crystal & space group & case & functional & remark & vibrational frequency below which modes carry 50% of the phonon heat flux [THz] & phonon MFP Λ at κ_cum/κ_L = 50% [nm] \\
\hline
silicon (Si) & - & rhodium on a lattice site, +1 charge state, 1 × 10²⁰ defects per cm³, at 300 K within the relaxation time approximation, excluding scattering by free carriers & r²SCAN + T-matrix and Boltzmann transport & this method missed its lab check on dopants that give free carriers & 1.6 & 1000 \\
3C-SiC & F-43m & Sc on Si's site, charge -1, no free-carrier scattering, 1e20 defects/cm³, 300 K, relaxation-time approximation & r²SCAN + T-matrix and Boltzmann transport & this method missed its lab check on dopants that give free carriers; the defect's scattering is probably a little low; may not be converged in the phonon mesh & 2.7 & 1200 \\
zinc-blende InP & F-43m & C on In's site, charge +1, no free-carrier scattering, 1e20 defects/cm³, 300 K, relaxation-time approximation & HSE06 (partly with r²SCAN force constants) + T-matrix and Boltzmann transport & the same calculation in r2SCAN missed its lab check on dopants that give free carriers; the defect's scattering is probably a little low & 1.2 & 600 \\
aluminum nitride (AlN) & - & titanium substituting for aluminum, charge 0, 1 unpaired e⁻, defect conc. 1E20/cm³, temp. 300 K, BTE-RTA & r²SCAN + T-matrix and Boltzmann transport & this method missed its lab check; leaves out scattering by the defect's spin or reorientation & 3.7 & 160 \\
monoclinic gallium oxide & - & hafnium substituting for gallium, octahedral Ga site, +1 charge state, phonon-carrier scattering neglected, defect concentration 1×10²⁰ cm⁻³, 300 K, RTA & PBEsol (partly with r²SCAN force constants) + T-matrix and Boltzmann transport & the same calculation in r2SCAN missed its lab check on dopants that give free carriers; the defect's scattering is probably a little low & 2.0 & 51 \\
rutile tin dioxide & - & carbon substituting for tin, 1×10²⁰ cm⁻³ neutral defects, carbon relaxed off-site into a vacancy–interstitial-like configuration, at 300 K in the relaxation time approximation & HSE06 (partly with r²SCAN force constants) + T-matrix and Boltzmann transport & the same calculation in r2SCAN missed its lab check & 2.2 & 53 \\
gallium arsenide (GaAs) & - & vanadium substituting for gallium, neutral defect with 2 unpaired electrons, concentration 1 × 10²⁰ cm⁻³, T = 300 K, RTA & HSE06 (partly with r²SCAN force constants) + T-matrix and Boltzmann transport & the same calculation in r2SCAN missed its lab check; leaves out scattering by the defect's spin or reorientation; from a small supercell, whose images affect the defect strongly & 1.7 & 170 \\
zinc-blende GeSi & F-43m & Ga on Si's site, ordered model, charge -1, no free-carrier scattering, 1e20 defects/cm³, 300 K, relaxation-time approximation & PBEsol (partly with r²SCAN force constants) + T-matrix and Boltzmann transport & the same calculation in r2SCAN missed its lab check on dopants that give free carriers; the real, disordered material conducts heat much less well & 1.6 & 900 \\